Calculated properties

- monoclinic HfO2, N replacing O, net charge 0, electron spin 1/2, host O site with 3 bonds to Hf averaging 2.08 Å, symmetry close to C1: PBEsol on HSE06 geometries (remark: this charge is never the stable one) integrated spin density summed over all Hf sites 0.01 electrons, integrated spin density summed over all N sites 0.75 electrons, integrated spin density summed over all O sites 0.24 electrons
- HfZrO4 [Pc, #7], Ti replacing Hf, polar orthorhombic phase, Hf and Zr in alternate (001) planes, charge +2, spin 1, about C1 symmetry: HSE06 (remark: a lower, rearranged state exists) integrated spin density summed over all Hf sites -0.01 electrons, integrated spin density summed over all O sites 2.10 electrons, integrated spin density summed over all Ti sites -0.06 electrons, integrated spin density summed over all Zr sites -0.04 electrons
- HfSiO4 [I41/amd], vacancy of Hf, charge -1, spin 1/2, about C1 symmetry: r2SCAN on HSE06 geometries (remark: this charge is never the stable one) integrated spin density summed over all Hf sites -0.01 electrons, integrated spin density summed over all O sites 1.02 electrons, integrated spin density summed over all Si sites -0.01 electrons